Computed values

| Formula | Case | Theory | Remark | Result |
|---|---|---|---|---|
| non-crystalline Si₃N₄ with 4.3 surface NH₂ and 4.3 surface NH per square nanometer | reaction ethanedithiol → C2H5S2* + H* (by S-H scission, opening one of the surface's Si-N bonds; ethanedithiol = 1,2-ethanedithiol), 1.16 nm² surface unit cell | r2SCAN+rVV10 | its edge-sharing tetrahedra may be unusually reactive; one patch of a glass that a learned potential made; the slab has a lower form | length of the new H-N bond in the product 1.01 Å; length of the new S-Si bond in the product 2.17 Å |
| pristine TiN(100) | reaction CF3COOH → O2CCF3* + H* (with the H going to the surface's N), 1.16 nm² surface unit cell | r2SCAN+rVV10 | - | length of the new H-N bond in the product 1.02 Å |